{"compound": "a-HfO2, initially bare, after adding HCl at 0.8 nm⁻²", "system": "recoil ejection of HfCl from the surface, T = 0 K, supercell area 1.19 nm², outward normal recoil of the whole HfCl species, with its Hf atom 2.21 Å deeper than the topmost atom and 5 Hf–O bonds to the surface", "method": "r²SCAN molecular dynamics", "remark": "not checked against measurements; a learned potential made the glass", "outward kinetic energy left to the HfClO2 once it has escaped (estimated after a recoil of 27.74 eV) [eV]": 4.22}